Computed values

When the reaction CHC(C)O* → CC(C)O* + H* on Ru(10-15) is calculated with RPBE//rev-vdW-DF2, the barrier height from the adsorbed reactant to the transition state is 0.64 eV.